DFT results

| compound | space group | case | theory | net spin moment of the cell [μB] | largest spin moment on one atom [μB] |
|---|---|---|---|---|---|
| MgZnSi2O6 | R3 | Li at the Mg position (Li_Mg), 1 out of 4 | PBEsol | 0.985 | 0.048 |
| KNaGeF6 | F-43m | O at the F position (O_F), 16.7% O doping | r2SCAN | 1 | 0.549 |
| scheelite SrWO4 | I41/a | P substituting for O, 1 in 16 | r2SCAN+rVV10 | 1 | 0.324 |
| KAlF4 | P4/mbm | neutral F interstitial, 24-atom cell | PBEsol | 1 | 0.454 |